Simulation summary

HSEsol predicts that a (100)-oriented surface of CuCeOTe (space group P4/nmm, No. 129) (4.0 Å film) has a maximum local spin moment of 0.919 Bohr magnetons.